Computed values

Pd6BBi2 in Fm-3m, (111) face, 9.6 Å film
functional: vdW-DF2
workfunction: 4.87 eV

Ta2S, vanadium replacing Ta (13-fold site) in a sheet, 12.5% V
functional: r2SCAN
remark: doubtful
workfunction: 4.04 eV

Ta3W5 in Im-3m
functional: PET-MAD-S 1.6 (machine-learned potential)
bulk modulus: 197 GPa

Cu3Al4 in R-3m, Sn replacing Al (Sn_Al) (next to 6 Al and 6 Cu), 25% Sn
functional: r2SCAN
N(E) within ~0.4 eV of E_F: 0.298 states/eV per atom

NiCd3 in Pm-3m, Au replacing Cd (Au_Cd), 4.17% Au
functional: PBEsol
N(E) within ~0.4 eV of E_F: 0.473 states/eV per atom

Ti2RhSi2 in P4/mbm
functional: PBEsol
elastic stiffness c33: 263.3 GPa
elastic stiffness c44: 130.3 GPa
Poisson's ratio ν_H in the Hill approximation: 0.234
aggregate compressional wave velocity V_P: 7.599 km/s
transverse elastic wave velocity in the polycrystal: 4.480 km/s
θ_D from the mean sound velocity: 608.7 K

WO2 in Fm-3m, (111) surface, 14.1 Å film
functional: vdW-DF3-opt2
N(E) within ~0.2 eV of E_F: 1.338 states/eV per atom

Si5C in P2/m, As substituting for C, 1 in 4
functional: r2SCAN
ΔE_sub: -1.30 eV

SrO3 in Aea2, (100) face, 11.7 Å film
functional: sX-LDA
ionization energy: 5.57 eV

CrPd5Au6 in Immm
functional: optPBE-vdW
remark: not the ground state
N(E) within ~0.4 eV of E_F: 0.740 states/eV per atom
electron spin polarization in an energy window around E_F: 29.80 %
max. atomic spin moment m_s: 3.448 Bohr magnetons

Ga5AlPSb5 in P1, neutral Sb vacancy (V_Sb) (site 3 of 5), 24-atom cell, from the pure elements
functional: LDA
remark: doubtful: it includes the strain energy of another functional's geometry
formation enthalpy: 2.58 eV

Cs2TaBr3ClI2 in Fmm2
functional: HSE06
average volume per atom: 39.9 Å³ per atom

NbCo7 in Fm-3m
functional: PBEsol
N(E) within ~0.4 eV of E_F: 1.216 states/eV per atom
electron spin polarization in an energy window around E_F: -37.35 %
max. atomic spin moment m_s: 1.727 Bohr magnetons

CsCl-type CaPd in Pm-3m
functional: r2SCAN
N(E) within ~0.4 eV of E_F: 0.347 states/eV per atom

2H-BaNiO3 in P63/mmc, Mo substituting for Ni, 25% Mo
functional: HSE06
unit-cell parameter a: 5.721 Å
unit-cell parameter c: 4.955 Å
average distance from the dopant site to its 6 nearest neighbors: 1.918 Å
volumetric strain based on volume per atom: 6.593 %

La6Ag5Al, film with its surfaces parallel to the (010) planes, about 8 Å thick ({110} on the underlying cubic axes)
functional: PBEsol
N(E) within ~0.2 eV of E_F: 1.058 states/eV per atom